ruthenium (Ru) (space group #194), ordered alloy with selenium at a site fraction x = 1/16 on the ruthenium sublattice, neutral Ru15Se cell of symmetry Pm, in tension along [0001], other stresses relaxed by DFT (PBEsol) (remark: not checked against measurements; the cell distorts with no load, and only one orientation of that was followed; earlier instabilities weren't tested; the pure host has one before its peak) => ideal strength in tension (first peak of the true stress vs. strain curve) 31.6 GPa, engineering strain at the peak of the tensile stress–strain curve 10.8 %, solute-induced relative change in the host's ideal strength in tension -33.6 %
sodium chloride (NaCl) (space group #225), under uniaxial tension along [110], all other stress components relaxed by DFT (PBEsol) (remark: the same calculation in r2SCAN missed its lab check; in r2SCAN an instability sets in before the peak) => ideal strength in tension (first peak of the true stress vs. strain curve) 5.23 GPa
TaAl3 (space group I4/mmm), D022 structure, under a constant hydrostatic tension of 2 GPa, in tension along [001], other stresses relaxed, stress and strain counted from the hydrostatic state by RPBE (remark: not checked against measurements; in r2SCAN an instability sets in before the peak) => ideal strength in tension (first peak of the true stress vs. strain curve) 26.0 GPa, engineering strain at the peak of the tensile stress–strain curve 22.5 %
cadmium telluride (CdTe) (space group #216), under uniaxial tension along [221], all other stress components relaxed by DFT (PBEsol) (remark: the same calculation in r2SCAN missed its lab check) => ideal strength in tension (first peak of the true stress vs. strain curve) 5.83 GPa
silicon (Si) (space group #227), ordered alloy with nitrogen at a site fraction x = 1/16 on the silicon sublattice, neutral Si15N supercell, space group R3m, uniaxial tension along [111], all other stress components relaxed by DFT (PBEsol) (remark: not checked against measurements; the cell distorts with no load, and only one orientation of that was followed; earlier instabilities weren't tested) => ideal strength in tension (first peak of the true stress vs. strain curve) 16.5 GPa, engineering strain at the peak of the tensile stress–strain curve 18.7 %, solute-induced relative change in the host's ideal strength in tension -18.2 %
vanadium trialuminide (VAl3) (space group #139), D0₂₂-type, tensile strain along [100] with all other stress components relaxed by DFT (PBEsol) (remark: the same calculation in r2SCAN missed its lab check; in r2SCAN an instability sets in before the peak) => ideal strength in tension (first peak of the true stress vs. strain curve) 18.4 GPa
iridium oxide (IrO2) (space group #136), rutile-type, pulled along [110] with all other stress components at zero by DFT (PBEsol) (remark: the same calculation in r2SCAN missed its lab check; in r2SCAN an instability sets in before the peak) => ideal strength in tension (first peak of the true stress vs. strain curve) 36.6 GPa
GaSb (space group F-43m), in tension along [110], other stresses relaxed by DFT (PBEsol) (remark: the same calculation in r2SCAN missed its lab check) => ideal strength in tension (first peak of the true stress vs. strain curve) 7.88 GPa
magnesium aluminate (MgAl2O4) (space group #227), spinel structure, uniaxial tension along [111], other stresses relaxed by HSE06 on r2SCAN geometries (remark: the same calculation in r2SCAN missed its lab check) => theoretical tensile strength (estimated at the strain of the r2SCAN stress peak) 45.3 GPa
Mo (space group Im-3m), ordered alloy with Ni on 1 of 16 Mo sites, neutral Mo15Ni cell of symmetry Pm-3m, in tension along [100], other stresses relaxed by DFT (PBEsol) (remark: not checked against measurements; earlier instabilities weren't tested) => ideal strength in tension (first peak of the true stress vs. strain curve) 23.9 GPa, engineering strain at the peak of the tensile stress–strain curve 11.2 %, solute-induced relative change in the host's ideal strength in tension -20.7 %
cobalt aluminide (CoAl) (space group #221), constant hydrostatic P = 4 GPa, tension ∥ [100], other σ_ij relaxed, σ and ε referenced to the state under P alone by DFT (PBEsol) (remark: not checked against measurements; in r2SCAN an instability sets in before the peak) => ideal strength in tension (first peak of the true stress vs. strain curve) 50.3 GPa, engineering strain at the peak of the tensile stress–strain curve 62.5 %
zirconium carbide (ZrC) (space group #225), under uniaxial tension along [111], all other stress components relaxed by DFT (r2SCAN) (remark: this method missed its lab check; in r2SCAN an instability sets in before the peak) => ideal strength in tension (first peak of the true stress vs. strain curve) 80.2 GPa, σ_ideal/E 0.202
a perfect crystal of fcc Cu, pulled normal to (335) at 0 K with the lateral lattice held and no shear, in its smallest cell, which allows no slip by DFT (r2SCAN) (remark: not checked against measurements) => ideal tensile strength σ_max (peak normal stress) 23.5 GPa
germanium nitride (Ge3N4) (space group #176), β-Si3N4 prototype, stretched along [10-10] with all other strains free to relax by DFT (PBEsol) (remark: the same calculation in r2SCAN missed its lab check) => ideal strength in tension (first peak of the true stress vs. strain curve) 35.9 GPa
Sn_Au at the fcc Au Σ9 (221)[1-10] symmetric tilt grain boundary, 0.51 nm² of boundary per Sn atom, tensile test along the boundary normal at T = 0 K, in-plane lattice constants held fixed, 76-site bicrystal, shortest in-plane dimension 5.8 Å, boundary separation 13 Å by DFT (PBEsol) (remark: not checked against measurements; usually a few % past an instability) => ideal tensile strength σ_max (peak normal stress) 10.2 GPa
BAs (space group F-43m), in tension along [210], other stresses relaxed by DFT (r2SCAN) (remark: this method missed its lab check) => ideal strength in tension (first peak of the true stress vs. strain curve) 35.7 GPa, σ_ideal/E 0.121